| formula | symmetry | case | method | remark | result | observed |
|---|---|---|---|---|---|---|
| B2 ruthenium aluminide | Pm-3m | +2.4% [110] uniaxial strain | GGA-PBE | - | density 7.755 g cm⁻³; mean nearest-neighbor separation 2.588 Å; minimum first-shell distance around Ru 2.588 Å; maximum first-shell bond length around ruthenium 2.635 Å; mean lateral strain ε<sub>lat</sub> -0.598 % | unstrained RuAl (B2, Pm-3m): density = 7.95 g/cm³ |
| ordered ScIn<sub>0.5</sub>Al<sub>0.5</sub>O<sub>3</sub> | R3 | - | GW (G0W0 from PBE) | - | calculated band-gap energy 5.4 eV | - |
| Ga<sub>2</sub>SeTe<sub>2</sub> | - | sheet | BLYP | - | work function φ 4.8 eV | - |
| CoRh | P-6m2 | same cell size and shape as CoFe | GGA-PBE | - | DOS within ~0.2 eV of E<sub>F</sub> 1.435 states/eV per atom; mean Fermi speed 3.115 10⁵ m/s; spin polarization near the Fermi level 26.42 % | - |
| GeSi<sub>3</sub>C<sub>3</sub>Sn | P3m1 | -1% [1-100] uniaxial strain | MACE-MPA-0 (machine-learned potential) | doubtful: it relaxed to a cell whose proportions differ from the given one's by over 8% | cell volume per atom 14 Å³/atom | - |
| W3S4Se2 | - | sheet, -1.5% uniaxial strain along a shortest lattice vector | GGA-PBE | doubtful | EA 3.3 eV | - |
| ScGaAl2O6 | R3 | - | GW (G0W0 from PBE) | - | calculated minimum direct band gap 6.534 eV | - |
| CrPtTe<sub>4</sub> | P-3m1 | - | GGA-PBEsol | - | cell length a 3.961 Å; c-axis lattice parameter 10.87 Å; density 8.518 g cm⁻³; mean nearest-neighbor separation 2.684 Å | - |
| SiC3O8 | C2 | - | SevenNet-l3i5 (machine-learned potential) | - | B<sub>0</sub> 75 GPa | - |
| SnPtS4 | P3m1 | - | PBE+D3(BJ) | - | cell length a 3.607 Å; c-axis lattice parameter 10.92 Å; density 5.969 g cm⁻³; mean nearest-neighbor separation 2.482 Å | - |
| Ga<sub>3</sub>P<sub>3</sub>H<sub>2</sub> | - | sheet | GGA-PBE | - | electron band mass 0.14 m_0 | - |
| Sc<sub>2</sub>LuAlO<sub>6</sub> | P-6m2 | - | LAK | - | cell volume per atom 12 Å³/atom | - |
| LiO<sub>4</sub>I | - | sheet | GGA-PBEsol | - | EA 6.0 eV | - |
| Ta<sub>2</sub>NbN<sub>3</sub> | P-6 | ε<sub>biax</sub> = -3.6% in the (0001) plane, all other strains zero | PET-OMat-S (machine-learned potential) | - | strain-induced change in total energy 72.48 meV/atom; half-trace of the in-plane stress tensor (compression negative) -29.97 GPa | - |
| SnSi<sub>2</sub>CGe<sub>2</sub> | P3m1 | -3% [0001] uniaxial strain | GGA-PBEsol | - | strain-induced change in total energy 10.54 meV/atom; uniaxial tensile stress (negative in compression) -5.752 GPa | - |
| PbGe | P6<sub>3</sub>mc | under an applied pressure of 4.5 GPa | PET-OMAD-S (machine-learned potential) | - | enthalpy relative to the NiAs-type phase 114.8 meV/atom | - |